First-principles data

DFT-LDA predicts that ordered SnS1.5Se0.5 in C2/m, #12 has a ΔEf of -0.44 eV atom⁻¹.
PET-OMAD-S (machine-learned potential) predicts that CaPd5 in P6/mmm has an incompressibility of 135 GPa.
OFR2 gives famatinite-type Cu3AsSe4 (under uniaxial strain of -0.8% in the [001] direction) a mean density of states in a window of roughly ±0.2 eV centred on EF of 0.324 states/eV per atom, an E_strain of 0.221 meV atom⁻¹ and a uniaxial stress (tension positive) of -0.310 GPa.
r2SCAN meta-GGA gives ordered Ti1.5Zr1.5Au in R32, #155 (constrained to the Ti3Nb3Au2 lattice) a mean distance to the closest neighbouring atom of 2.643 Å and an average distance from the Zr site to its 14 nearest neighbors of 2.999 Å.
rSCAN predicts that RhIn in P63/mmc (on the lattice of PdIn) (remark: doubtful) has an average vF of 2.385 10⁵ m/s.
HSE06 hybrid DFT gives LuNi2P2 in P-3m1, #164 (remark: doubtful: it includes the strain energy of another functional's geometry) a ΔEf of -0.94 eV atom⁻¹.
HSE06 hybrid DFT gives FrLiZnPo2 in I-4m2, #119 a computed energy band gap of 1.26 eV.
r2SCAN meta-GGA predicts that La2LuAlO6 in P2_1/c, #14 has a lowest optical-branch frequency at the BZ center (negative for an imaginary mode) of 86.38 cm⁻¹, an average high-frequency dielectric constant of 4.404 and a long-wavelength refractive index n∞ averaged over polarisation directions of 2.099.
AM05 predicts that NbMo2VSi4 in Pmm2, #25 (remark: doubtful: it includes the strain energy of another functional's geometry) has a ΔEf of -0.35 eV atom⁻¹.
r²SCAN+rVV10 gives Y3B2 in R-3m, #166 a ΔEf of 0.06 eV atom⁻¹.
r2SCAN meta-GGA predicts that FrIrF6 in R-3 (remark: without LO-TO splitting) has a highest phonon wavenumber at q = 0 (without LO–TO splitting) of 656 cm⁻¹.
r2SCAN meta-GGA gives Mg2BN2Br in C2/c, #15 (at a pressure of 8 GPa) a static dielectric constant κ of 9.2.
optB88-vdW predicts that MgTaVO2F8 in Cm, #8 (remark: doubtful: it includes the strain energy of another functional's geometry) has a ΔEf of -3.19 eV atom⁻¹.
B1WC gives Ba2RuInO6 in Fm-3m, #225 ((111)-plane biaxial strain: +0.5%) (remark: not the ground state) a net magnetic moment μ of 0.30 μB/atom.
r2SCAN meta-GGA gives LaYAgCu in P4mm, #99 a mean density of states in a window of roughly ±0.2 eV centred on EF of 0.784 states/eV per atom, an average vF of 4.213 10⁵ m/s, a Drude plasma energy ħω_p averaged over directions of 4.564 eV, an in-plane Drude plasma frequency of 4.877 eV, a c-axis Drude plasma frequency of 3.865 eV and a direction-averaged ρλ of 12.72 10⁻¹⁶ Ω m².
DFT (PBEsol) gives Al2B4N3P3 in C222, #21 (under uniaxial strain of +3% in the [100] direction) a computed minimum vertical band gap of 0.640 eV.
mBEEF gives MgAl2GeN4 in Pm a computed minimum vertical band gap of 2.878 eV.
DFT (PBEsol) predicts that BiNbO4 (bismuth niobate) in C2/c, #15 has a me* of 1.12 m_0.
DFT (PBEsol) predicts that BaZrSe3 (barium zirconium selenide) in Cmmm, #65 (constrained to the BaZrS3 lattice) (remark: without LO-TO splitting) has a highest phonon wavenumber at q = 0 (without LO–TO splitting) of 316 cm⁻¹.
TPSS predicts that β-tin in I4_1/amd, #141 has a mean density of states in a window of roughly ±0.2 eV centred on EF of 0.480 states/eV per atom and an average vF of 12.69 10⁵ m/s.
PET-OMat-S (machine-learned potential) gives Zr2Pt2GaSb in I-42d, #122 (remark: without LO-TO splitting) a highest phonon wavenumber at q = 0 (without LO–TO splitting) of 229 cm⁻¹.
DFT (PBEsol) predicts that ordered Sc0.5In0.25Al0.25N in Pm, #6 has a me* of 0.25 m_0.
MACE-MPA-0 (machine-learned potential) predicts that La2Zn2GeIn in Amm2 (remark: doubtful: it relaxed to a cell whose proportions differ from the given one's by over 8%) has an average volume per atom of 25.0 Å^3/atom.
HSEsol predicts that RhCu5 in P4/mmm, #123 has a mean density of states in a window of roughly ±0.2 eV centred on EF of 0.393 states/eV per atom.
r²SCAN+rVV10 predicts that Te2O2I7Br in P1 has a ΔEf of -0.49 eV atom⁻¹.
SCAN+rVV10 gives ordered Hf0.5Zr0.5RuSn in P-4m2, #115 a ΔEf of -0.45 eV atom⁻¹.
PBEsol on HSE06 bands with spin–orbit coupling gives half-Heusler TaIrGe ((110)-plane biaxial strain: +0.8%) (remark: doubtful: the result may have an error that comes from the set-up or the analysis) an electron mobility at 300 K averaged over directions in the strained plane of 509.4 cm2/V·s and a mobility of electrons along the normal to the strained plane at T = 300 K of 513.2 cm2/V·s.
HSE06 hybrid DFT predicts that KAuCl2 in R-3m, #166 has an average volume per atom of 39.3 Å^3/atom.
SevenNet-0 (machine-learned potential) gives TaMoW2 in Fm-3m, #225 a ΔEf of -0.17 eV atom⁻¹.
DFT (PBEsol) gives Sr3Ga3Ge2SbO14 in P321, #150 ((0001) in-plane biaxial strain of +3%, no out-of-plane cell relaxation) (remark: without LO-TO splitting) a highest phonon wavenumber at q = 0 (without LO–TO splitting) of 770 cm⁻¹.
MACE-MPA-0 (machine-learned potential) predicts that BeCdGe2P4 in I-4, #82 has a second-order elastic constant C44 of 35.69 GPa, a Poisson's ratio (Voigt–Reuss–Hill average) of 0.320, a longitudinal sound velocity vl (polycrystalline) of 5.107 km s⁻¹, a polycrystalline shear wave velocity of 2.628 km s⁻¹ and a Debye temperature (elastic) of 321.1 K.
HSE06 hybrid DFT predicts that Ga5AlN6 in C222, #21 has a computed minimum vertical band gap of 3.405 eV and a hole effective mass mh* harmonically averaged over directions of 0.457 m_0.